Calculated properties

Formula, Symmetry, System, Functional, Remark, Defect formation energy [eV]
Pb5CdS5Te, P1, "neutral Pb vacancy (site 5 of 5), 24-atom cell, from the pure elements", RPBE, doubtful: it includes the strain energy of another functional's geometry, 1.5
orthorhombic PbGeO4, "Cmmm, No. 65", "neutral O monovacancy (VO) (4-fold site), pure-element reservoirs, 24-atom supercell", DFT-PBE, doubtful, 1.0
β-zirconium nitride iodide, -, "neutral Zr monovacancy (VZr), pure-element reservoirs, 24-atom supercell", r2SCAN+D3(BJ), -, 10.5
GeSi3C3Sn, P3m1, "neutral Si vacancy (next to 4 C), 32-atom cell, from the pure elements", DFT-r2SCAN, -, 4.2
trigonal Zr10Al6O, "P-31m, No. 162", "neutral interstitial Al (Al_{i}), pure-element reservoirs, 34-atom supercell", PET-MAD-S 1.6 (machine-learned potential), -, 1.2
ZnAl, R-3m, "neutral Zn-on-Al antisite, 50-atom cell, Zn-rich", PET-OMAD-S (machine-learned potential), -, 0.1
trigonal ordered Ta0.25Nb0.75SSe, "P3m1, No. 156", "neutral interstitial S (S_{i}), pure-element reservoirs, 36-atom supercell", PET-OMAD-S (machine-learned potential), doubtful: it includes the strain energy of another functional's geometry, 1.6
tetragonal Ga2S2Te, "I41md, No. 109", "neutral Te monovacancy (VTe), pure-element reservoirs, 40-atom supercell", r2SCAN+SOC, doubtful: it includes the strain energy of another functional's geometry, 2.4
Mg4SnSiO8, P2/m, "neutral Si-on-Mg antisite (6-fold site), 28-atom cell, from the pure elements", DFT-PBE, -, 5.0
rhombohedral InAlO3, "R32, No. 155", "neutral In-on-Al antisite (InAl), pure-element reservoirs, 40-atom supercell", DFT-PBEsol, doubtful: it includes the strain energy of another functional's geometry, 3.3
SC16 aluminum arsenide, -, "neutral As-on-Al antisite (AsAl), Al-rich limit, 32-atom supercell", SevenNet-0 (machine-learned potential), -, 1.5
delta′-Ti2N, I41/amd, "neutral H interstitial, 30-atom cell, Ti-rich", DFT-PBEsol, doubtful: it includes the strain energy of another functional's geometry, -0.8
trigonal ordered Mg0.5Cd0.5Se, "P3m1, No. 156", "neutral Mg monovacancy (VMg), pure-element reservoirs, 36-atom supercell", DFT-PBE, -, 4.9
CsKBr2, R-3m, "neutral Cs-on-K antisite, 28-atom cell, from the pure elements", MACE-MPA-0 (machine-learned potential), -, 0.0
hexagonal ScAgO2, "P63/mmc, No. 194", "neutral Ag-on-Sc antisite (AgSc), pure-element reservoirs, 32-atom supercell", MACE-MPA-0 (machine-learned potential), -, 9.3
tetragonal TiHfCN, "P4/mmm, No. 123", "neutral Ti monovacancy (VTi), -1% biaxial epitaxial strain on (001) (ordered-phase indexing), 32-atom simulation cell, elemental phases as reference", PET-OMAD-S (machine-learned potential), -, 5.8